First-principles data

TASK gives an O vacancy near the interface of Al2O3 on Al0.25Ga0.75N(0001) (1.1 Å into the amorphous Al2O3 from interface 2, the N face, (000-1), of Al0.25Ga0.75N against Al2O3) (remark: one site in one model; a metastable level in HSE06; the glass itself may hold the carrier; the defect moves or rebonds away from this site; the same calculation in HSE06 missed its lab check) a transition level above valence band of Al0.25Ga0.75N (+1/0) of 0.97 eV.
HSE06 predicts that H_i at the Si3N4/Al0.25Ga0.75N interface for both polarities of Al0.25Ga0.75N (a-Si3N4 on N-face Al0.25Ga0.75N(000-1), interface 2, 5.4 Å into the Si3N4, q = +1: bonded to 1 N, q = -1: bonded to 1 Si) (remark: one site in one model; not converged with the cell's size; this method missed its lab check) has a transition level above valence band of Al0.25Ga0.75N (+1/-1) of 3.36 eV, a transition level below conduction band of Al0.25Ga0.75N (+1/-1) of 0.36 eV, a transition level above valence band of amorphous Si3N4 (+1/-1) of 2.66 eV and a transition level below conduction band of amorphous Si3N4 (+1/-1) of 1.78 eV.